With PBE+D3(BJ), we obtain for a two-dimensional crystal of Bi<sub>3</sub>SbSe<sub>2</sub>Te<sub>4</sub> [Cm] (2 ML) a mean nearest-neighbour (NN) spacing of 2.981 Å, a distance between the outermost atomic planes of 17.30 Å and an average interlayer spacing of 9.903 Å. With DFT (PBEsol), we obtain for the point defect Ni<sub>Si</sub> (next to 6 Co, 1 Pt and 6 Si) in cobalt platinum silicide (Co<sub>3</sub>PtSi<sub>4</sub>) [R3] (doped with 12.5% nickel) a density of states N(E) averaged over approximately E<sub>F</sub> ± 0.4 eV of 0.572 states/eV per atom, a spin polarization near the Fermi level of -10.77 %, a net spin magnetic moment per cell of 0.924 μB and a highest spin moment of any atom of 0.155 μB. Calculations on the (111) surface of CaCl2 [Fm-3m] (7.6 Å film) with SCAN (remark: doubtful: it includes the strain energy of another functional's geometry) yield a specific surface energy of 0.23 J/m^2. Calculations on the point defect Cd<sub>Ga</sub> in ordered Mo<sub>3</sub>Ga<sub>0.5</sub>Al<sub>0.5</sub> [Pm-3] (1 in every 4 substituted) with DFT (PBEsol) yield a substitution energy of 2.12 eV. Calculations on the (010) surface of AuLiTe4 [P2/c] (8.8 Å film) with DFT (PBEsol) yield an ionisation energy of 4.29 eV. With PET-OMat-S (machine-learned potential), we obtain for the (100) surface of Fe3Ni2 [C2/m] (11.6 Å film) a specific surface energy of 2.17 J/m^2. Calculations on the scandia (11-20) surface [R3m] (film 6.8 angstroms in thickness) with DFT (PBEsol) yield a specific surface energy of 1.17 J/m^2. With DFT (r2SCAN), we obtain for intermetallic Cu<sub>5</sub>Ag<sub>3</sub> [I4/mmm] a θ<sub>D</sub> from elastic constants of 298.8 K. Calculations on the point defect Bi<sub>Te</sub> (site 2 of 4) in TiPtSe<sub>2</sub>Te<sub>2</sub> [P3m1] (doped with 25% bismuth) with SCAN yield a density of states N(E) averaged over approximately E<sub>F</sub> ± 0.4 eV of 0.405 states/eV per atom. With PW91, we obtain for the point defect Mg<sub>Fe</sub> in lanthanum iron aluminum oxide (La<sub>2</sub>FeAlO<sub>6</sub>) [R-3] (1 in every 4 substituted) (remark: doubtful: the moment doesn't fit the electron count, so bands are partly filled on this k-mesh) a net spin magnetic moment per cell of 10.76 μB and a highest spin moment of any atom of 2.925 μB. Calculations on GeSnSiN<sub>4</sub> [I2<sub>1</sub>2<sub>1</sub>2<sub>1</sub>] with DFT (PBEsol) yield an electron effective mass of 0.24 m_e. With DFT (PBE), we obtain for the neutral point defect v<sub>O</sub> (site 3 of 4) in ordered Hf<sub>0.5</sub>Zr<sub>0.5</sub>O<sub>2</sub> [P2<sub>1</sub>/m] (calculated in a cell of 24 atoms) a calculated largest E<sub>g</sub> near the Fermi energy of 2.562 eV and a calculated electronic gap between occupied and empty levels of 1.170 eV. Calculations on a two-dimensional crystal of Ge<sub>3</sub>Si<sub>3</sub>P<sub>4</sub>As<sub>2</sub> [Cm] (1-layer-thick film) with DFT (LDA) (remark: doubtful: it includes the strain energy of another functional's geometry) yield a heat of formation of 0.01 eV atom⁻¹. With DFT (LDA), we obtain for a two-dimensional crystal of ordered Sn<sub>0.5</sub>Ge<sub>0.5</sub>Se<sub>2</sub> [C2/m] (1-layer-thick film) an ionisation energy of 5.76 eV. With DFT (PBE), we obtain for the (11-20) surface of In4AlN2Sb3 [R3m] (4.1 Å film) a mean nearest-neighbour (NN) spacing of 2.343 Å, a separation of the film's two opposite outermost atomic planes of 3.412 Å and a minimum interatomic distance of 2.104 Å. Calculations on Al5GaN6 [P31m] with DFT (PBEsol) yield a compression modulus of 200 GPa. Calculations on Al<sub>3</sub>Ga<sub>2</sub>As<sub>3</sub>Sb<sub>2</sub> [R3m] with PBEsol0 yield a calculated band-gap energy of 1.13 eV. With GFN1-xTB (tight binding), we obtain for HfGeSi4N8 [Pm] (remark: doubtful) an electron effective mass of 7.44 m_e. Calculations on the point defect Nb<sub>W</sub> in WTeO<sub>6</sub> [R-3] (biaxially strained by +1% in the ordered crystal's own (0001) plane, 1 out of 4) with PET-OMAD-S (machine-learned potential) yield a substitution energy of -0.28 eV. Calculations on a (101) film of Bi2O2Te (about 8 Å thick (on the ordered crystal's own axes), with La for the outermost Bi) with r2SCAN+D3(BJ) yield an electron affinity χ of 0.84 eV. Calculations on lithium tantalum niobium oxide (Li<sub>4</sub>Ta<sub>3</sub>NbO<sub>12</sub>) [R3] with optB88-vdW (remark: doubtful) yield an electron effective mass of 1.30 m_e. With RPBE, we obtain for SnSi<sub>3</sub>C<sub>2</sub>Ge<sub>2</sub> [P3m1] (remark: doubtful) a density of states N(E) averaged over approximately E<sub>F</sub> ± 0.4 eV of 0.108 states/eV per atom. Calculations on the ordered In<sub>0.5</sub>Ga<sub>0.5</sub>Sb (11-20) surface [P3m1] (film 4.5 angstroms in thickness) with DFT (PBEsol) yield an electron affinity χ of 3.82 eV. With DFT (LDA), we obtain for intermetallic NbRu<sub>2</sub>Al [P4/mmm] a density of states N(E) averaged over approximately E<sub>F</sub> ± 0.2 eV of 0.302 states/eV per atom and a ⟨v<sub>F</sub>⟩ of 4.530 10⁵ m/s.